First-principles data

Calculations on ZnSiN2 [P3m1] (at 5 GPa) with PET-OMat-S (machine-learned potential) yield an enthalpy relative to the R3m phase of 7.08 meV per atom.
Calculations on 2H-WS2 [P63/mmc] (at 0.5 GPa) with GFN1-xTB (tight binding) yield an enthalpy relative to the R3m phase of 1.55 meV per atom.
With DFT (r2SCAN), we obtain for NaTaS3 [Cc] (at 2 GPa) an enthalpy relative to the R3m phase of -124.8 meV per atom.
With DFT (PBEsol), we obtain for ZnS [F-43m] (at 12 GPa) an enthalpy relative to the R3m phase of -1.06 meV per atom.
Calculations on InTe [P63/mmc] (at 1.5 GPa) with DFT (LDA) (remark: doubtful: it includes the strain energy of another functional's geometry) yield an enthalpy relative to the R3m phase of 5.32 meV per atom.
With RPBE+SOC, we obtain for SrHfO3 [Amm2] (at 10 GPa) (remark: doubtful: it includes the strain energy of another functional's geometry) an enthalpy relative to the R3m phase of -0.020 meV per atom.